Computed values

According to Stillinger-Weber (force field), Zn$_{2}$SSe in #115 ((001) biaxial strain, ε = -0.8%) has a volume per atom of 21 Å³/atom.